According to PBE+U, monoclinic PbCr3SnO9 (space group Cc, monoclinic) has a volume of 15 Å³/atom.

At the PET-OMat-S (machine-learned potential) level, InGaP2 (space group P3m1) (-0.75% biaxial strain in the (0001) plane) shows a volume of 23 Å³/atom.